Crystal  Space group  Case  Theory  Result  lab value
Dy2BiO2  I4/mmm  at 10 GPa  GGA-PBEsol  lattice constant a 3.734 Å; lattice constant c 12.51 Å; density 10.78 g/cm³; mean distance to the nearest neighbour 2.402 Å; shortest distance from Dy to its first shell of neighbours 2.172 Å; longest distance from Dy to its first shell of neighbours 2.172 Å  Dy2BiO2 (ThCr2Si2 type, I4/mmm) at ambient pressure: a = 3.879, c = 13.299 Å (excess O incorporated, nominal Dy2BiO2 + 0.5 CaO, powder XRD Rietveld)
Ti₄GeSe₁₀  P3̄m1, trigonal  -  rev-vdW-DF2  density of states within about 0.4 eV of the Fermi level 0.371 states/eV per atom  -